Calculated properties

## bare Co(0001) slab, surface Co atom (bonded to 9 Co, and to Si of the adsorbate; level with the adsorbate-free surface's top heavy atom; one of 3 alike) beside reacted SiMe3Cl (split into C2H6Si (on Co), CH3 (on Co) and Cl (on Co)), adsorbed at a surface density of 1.19 × 10¹⁴ per cm²
PBEsol ΔSCF on r2SCAN+rVV10 geometries results
remark: its lab check passed, but had no case like this; its calibration, in a metal, may not carry over; other products may be lower; about the mean of a spin-split line
core-level Co 2p3/2 binding energy (from the Fermi level, calibrated to one measured line): 778.27 eV

## uncovered (111) face of CoSi$_2$ with a terminal silicon–cobalt–silicon trilayer, surface Co atom (bonded to 7 Si, and to Cl of the adsorbate; 0.5 Å below the adsorbate-free surface's top heavy atom) beside reacted HfCl4 (split into Cl3Hf (on Co and Si) and Cl (on Co and Si)), adsorbed at a surface density of 0.91 × 10¹⁴ per cm²
PBEsol ΔSCF on r2SCAN+rVV10 geometries results
remark: its lab check passed, but had no case like this; its calibration, in a metal, may not carry over; other products may be lower
core-level Co 2p3/2 binding energy (from the Fermi level, calibrated to one measured line): 778.34 eV